DFT results

Q: What does DFT-PBEsol give for trigonal Cd2AsI [P3m1] (on the lattice of Hg2AsI)?
A: The mean distance to the nearest neighbour is 2.792 Å and the mean distance from the Cd site to its first shell of neighbours is 2.904 Å.